r2SCAN+rVV10//rev-vdW-DF2 run on RuH(PF3)3* dissociation to Ru(PF3)3* + H* on the RuAl(110) surface exposing both Al and Ru (remark: this method puts whole depositions too far uphill; the slab's lower magnetic state isn't used) finished: reaction energy (each species adsorbed separately) = -0.36 eV
rev-vdW-DF2 run on reaction Si2H6* → 2 SiH3* on Si-terminated PtSi(011) (axes b < a < c) precovered with 3.8 CH3 per nm², in-plane cell area 1.58 nm² (remark: not checked against measurements) finished: reaction energy (each species adsorbed separately) = -1.41 eV
RPBE//rev-vdW-DF2 run on the reaction SiI4* → SiI3* + I* on Co/Si-terminated CoSi2(110) (remark: not checked against measurements) finished: reaction energy (each species adsorbed separately) = -1.29 eV
r2SCAN+rVV10//rev-vdW-DF2 run on cyclo[CH(CH2CH3)CH2CH2CH2CH2](a) → cyclo[C(CH2CH3)CH2CH2CH2CH2](a) + H(a) step on a NiAl(100) slab with Al termination (remark: not checked against measurements) finished: reaction energy (each species adsorbed separately) = -0.43 eV
RPBE//rev-vdW-DF2 run on loss of one O atom from adsorbed HCOOH to the Mo(321) surface, leaving CHOH* and O*, at a (CH3)3CN precoverage of 3.0 per nm², in-plane cell area 1.67 nm² (remark: not checked against measurements; the layer rearranges into a lower form than its reference; the layer has a lower arrangement that the search missed; the search may have missed a lower arrangement of the layer) finished: reaction energy (each species adsorbed separately) = -1.21 eV
RPBE//r2SCAN+rVV10 run on α-cristobalite SiO2(101) with 4.9 Q3 silanols (single Si-OH) per nm², reaction O-W(NtBu)2(NMe2)* + OH → O-W(NtBu)2(OH)* + NMe2 (ligand's substitution by a radical; following O-H* + W(NtBu)2(NMe2)2 → O-W(NtBu)2(NMe2)* + HNMe2; the grafted W is bonded to one O of the surface), A = 1.63 nm² per surface cell (remark: not checked against measurements) finished: reaction energy (from the separated reactants to the separated products) = -1.41 eV, reaction energy (from the separated reactants to the separated products, at the best site found) = -1.50 eV, reaction energy (from the separated reactants to the adsorbed products, before desorption) = -1.55 eV, desorption energy of the gaseous product = 0.15 eV
RPBE//rev-vdW-DF2 run on the reaction SiH4* → SiH3* + H* on Si-terminated NbSi2(10-12) precovered with 16.9 Nb per nm², 1.53 nm² cell (remark: not checked against measurements; the surface itself rearranges; the layer rearranges into a lower form than its reference; an adsorbed state may be short-lived; it may split as it lands; the layer is metastable) finished: reaction energy (each species adsorbed separately) = -0.69 eV
RPBE//rev-vdW-DF2 run on reaction Rh(EtCp)(cod)* → Rh(cyclo[C(CHCH3)CHCHCHCH])(cod)* + H* on Rh(100), cod: 1,5-cyclooctadiene (remark: this method puts whole depositions too far uphill; an adsorbed state has a lower form, perhaps behind a barrier; an adsorbate's ring lies on the surface, and has nearly left its metal) finished: reaction energy (each species adsorbed separately) = -0.50 eV